Calculated properties

According to r²SCAN+rVV10, IrLaI [P63/mmc] has a density of 7.97 g/cm³, an energy above competing phases of 5 meV/atom, a cohesive energy of 5.68 eV/atom and a states at Fermi level of 0.24 per eV per atom.
According to DFT (PBE), V2HgO6 [C2/m] has a density of 4.74 g/cm³, an energy above competing phases of -32 meV/atom and a cohesive energy of 5.20 eV/atom.
According to r2SCAN meta-GGA, Ti5GeAs2 [Cmcm] has a density of 6.04 g/cm³, a cohesive energy of 5.03 eV/atom and a states at Fermi level of 0.636 per eV per atom.
According to DFT (PBE), Cr2TlNaO4 [C2/m] has a density of 6.60 g/cm³, an energy above competing phases of 173 meV/atom and a cohesive energy of 4.52 eV/atom.
At the DFT (PBE) level, Co3PdN [Pm-3m] shows a density of 9.00 g/cm³, an energy above competing phases of 10 meV/atom, a cohesive energy of 4.80 eV/atom and a states at Fermi level of 1.07 per eV per atom.
At the r2SCAN meta-GGA level, CrIn2Rb3O6 [R-3m] shows a density of 6.00 g/cm³, an energy above competing phases of 58 meV/atom and a cohesive energy of 4.10 eV/atom.
According to r2SCAN meta-GGA, Au2AgGd2 [Immm] has a density of 11.66 g/cm³, a cohesive energy of 4.21 eV/atom and a states at Fermi level of 0.57 per eV per atom.
At the r2SCAN meta-GGA level, InRb3TeI4 [R3m] shows a density of 3.37 g/cm³, an energy above competing phases of 114 meV/atom and a cohesive energy of 2.55 eV/atom.